Computed values

When Hg₃Zn₄Te₇ in R3m, No. 160 (R3m order with 14% unlike pairs) is calculated with DFT (r2SCAN), the total energy minus that of the R3m configuration in which 43% of pairs are unlike is 0.236 meV per atom.